DFT results

amorphous InGaZnO4 of low density (4.75 g/cm³), Zn atom (neighbours O at 1.98, 2.00, 2.02 and 2.02 Å; nearest metal Zn at 2.78 Å; 5.06 Å from the defect) at an O vacancy (charge +1; the missing O was bonded to 1 In, 1 Ga and 1 Zn; nearest metals In at 1.8 Å, Zn at 2.0 Å, Ga at 2.8 Å, In at 3.6 Å and Zn at 4.0 Å) | DFT-r2SCAN (remark: a learned potential made the glass; this form is never the stable one in HSE06) | spin-up minus spin-down s-electron count in the atomic PAW sphere: 0.001 electrons | on-site p spin magnetisation within the PAW radius: 0.002 electrons | d contribution to the atomic spin moment inside the PAW sphere: 0.004 electrons